DFT results

crystal, space group, system, functional, remark, highest-frequency Γ mode without LO–TO splitting [cm⁻¹]
SrCd₂As₂, P3̄m1, "+1.6% [0001] uniaxial strain, lateral dimensions fixed", LDA, without LO-TO splitting, 179
Co₂Ti₃Ge₄, C2/m, -, PET-OMat-S (machine-learned potential), without LO-TO splitting, 319